With HSE06, we obtain for a ruthenium-on-aluminum substitution in w-AlN (-2 charge state with 3 unpaired e⁻) a smallest eigenvalue of the on-site force-constant matrix of Ru of 7.8 eV/Å², an intermediate principal on-site spring constant k_mid of ruthenium of 7.8 eV/Å² and an on-site IFC of Ru (stiffest axis) of 11.3 eV/Å².